First-principles data

DFT-LDA run on Nb14WRh (Cmmm) finished: density of electronic states g(E) within roughly 0.4 eV on either side of the Fermi level = 1.076 states/eV per atom
r²SCAN run on triclinic Bi2Pd5 (P-1, No. 2), neutral Pd_{i}, supercell size: 28 atoms, chemical potential limit: Bi-rich finished: ΔEf = 1.14 eV
r²SCAN run on tetragonal La4CaTe5(100) surface (I4/mmm, No. 139), 9.0 Å thick film finished: specific surface energy = 0.75 J/m2
r²SCAN run on monoclinic W3NbTa2 (C2/m, No. 12) finished: length of lattice vector a = 4.560 Å, unit-cell edge length b = 13.69 Å, unit-cell edge length c = 6.452 Å
HSEsol run on tetragonal Al3ZnCo2(101) surface (P4/mmm, No. 123), 10.9 Å thick film finished: density of electronic states g(E) within roughly 0.2 eV on either side of the Fermi level = 0.286 states/eV per atom, spin polarization near the Fermi level = -2.85 %, maximum local spin moment = 1.760 μB
r²SCAN run on Ti2RuZn (P4/mmm) finished: length of lattice vector a = 3.086 Å, unit-cell edge length c = 6.225 Å
PET-OMAD-S (machine-learned potential) run on orthorhombic Zr3CAs(110) surface (Cmcm, No. 63), 6.6 Å thick film finished: specific surface energy = 2.21 J/m2
HSE12s run on Y2HfGa2 (P4/mbm), (100) surface, 14.5 Å film finished: vacuum work function = 3.26 eV
HISS+SOC run on rhombohedral HfBaAs2 (R-3m, No. 166) finished: computed E_gap = 0.00 eV
DFT-LDA run on orthorhombic GaY2Te(001) surface (Cmcm, No. 63), 10.3 Å thick film finished: vacuum work function = 3.35 eV
r²SCAN run on cubic Ag3CdCa4 (Im-3m, No. 229) finished: density of electronic states g(E) within roughly 0.4 eV on either side of the Fermi level = 0.676 states/eV per atom, mixing energy relative to CaAg and CaCd in the Pm-3m structure = 15.27 meV atom⁻¹
HSE run on orthorhombic Ti5C2N3 (Immm, No. 71) finished: computed E_gap = 0.00 eV
HSE run on tetragonal Sn3IrCa (I4mm, No. 107), neutral Ir_{Ca}, 25-atom supercell, referenced to the pure elements (remark: doubtful: it includes the strain energy of another functional's geometry) finished: ΔEf = 2.74 eV
GGA-PBEsol run on cubic AlFe3 (Fm-3m, No. 225), Ga_{Al}, 1 out of 8 finished: ΔE_sub = 0.27 eV
r²SCAN run on monoclinic Ga6As5Sb (Pm, No. 6), neutral Cu_{i}, 48-atom simulation cell finished: maximum atomic displacement in the host lattice = 0.116 Å
r2SCAN+D3(BJ) run on trigonal MnS2O6F2 (P-3, No. 147), nanosheet, layer count 1 finished: magnetic moment per atom = 0.45 μB per atom
optB88-vdW run on LuSbI6 (C2), sheet, 1 layer finished: electron affinity χ = 3.63 eV
HSE run on orthorhombic CdCa2O3(001) surface (Immm, No. 71), 10.0 Å thick film finished: valence band maximum below the vacuum level = 4.10 eV
rVV10 run on monoclinic VHf3S2Se6 (Cm, No. 8) finished: heat of formation = -1.18 eV per atom
r²SCAN run on tetragonal GaGe2Sb(110) surface (I-42d, No. 122), 10.4 Å thick film finished: density of electronic states g(E) within roughly 0.2 eV on either side of the Fermi level = 0.126 states/eV per atom
r²SCAN run on TiNiAl2 (P3m1), (11-20) surface, 7.0 Å film finished: ⟨dNN⟩ = 2.478 Å, film thickness (nucleus to nucleus) = 5.760 Å, minimum distance between any two atoms = 2.310 Å
vdW-DF3-opt2 run on tetragonal Al2AgZr2(100) surface (P4/mbm, No. 127), 6.6 Å thick film (remark: doubtful: it includes the strain energy of another functional's geometry) finished: specific surface energy = 1.98 J/m2
GGA-PBEsol run on B2 CuPd, Re_{Pd}, 1 out of 16 finished: ΔE_sub = 1.93 eV
HSE run on tetragonal CrW4V5(110) surface (P4/mmm, No. 123), 8.5 Å thick film finished: computed E_gap = 0.00 eV
r²SCAN run on monoclinic Fe4Nb2Zr2AsP3 (Pm, No. 6) finished: heat of formation = -0.77 eV per atom
HISS run on triclinic Al13Ge2P10Sb5 (P1, No. 1), two solute atoms near each other finished: computed maximum gap around the Fermi energy = 0.904 eV, computed energy separation between the highest filled and lowest empty states = 0.659 eV
HSE run on InAg, (100)-oriented film, roughly 13 angstroms thick, using the ordered phase's crystallographic axes finished: density of electronic states g(E) within roughly 0.2 eV on either side of the Fermi level = 0.285 states/eV per atom
SCAN+rVV10 run on HgZn3S4 (R3m), neutral Hg vacancy (site 2 of 2), 48-atom cell, from the pure elements (remark: doubtful: it includes the strain energy of another functional's geometry) finished: ΔEf = 1.93 eV
DFT-LDA run on orthorhombic MoV11(001) surface (Immm, No. 71), 12.6 Å thick film (remark: doubtful: it includes the strain energy of another functional's geometry) finished: specific surface energy = 2.90 J/m2
r²SCAN run on Sr6Pt2Au (P-31m) finished: length of lattice vector a = 7.522 Å, unit-cell edge length c = 7.140 Å, mass density = 5.281 g cm⁻³, ⟨dNN⟩ = 3.025 Å, minimum distance between any two atoms = 3.006 Å
r2SCAN+D3(BJ) run on 6H-Ta2Ba4O9 (P6_3/m, No. 176), Ca_{Ba} (site 3 of 3), 1 out of 8 (remark: doubtful: it includes the strain energy of another functional's geometry) finished: ΔE_sub = -0.18 eV
HSE run on monoclinic Zr2Hf3CN4 (C2/m, No. 12), neutral V_{Hf} (site 1 of 2), 30-atom simulation cell finished: density of electronic states g(E) within roughly 0.4 eV on either side of the Fermi level = 0.194 states/eV per atom